First-principles data

compound & symmetry & method & absorption of a small sphere in water (400 to 700 nm) [μm²/μm³] & absorption of a small sphere in water (700 to 1350 nm) [μm²/μm³] \\
\hline
tetragonal CaAuZnAl2 & I4mm & r²SCAN & 18 & 5.3 \\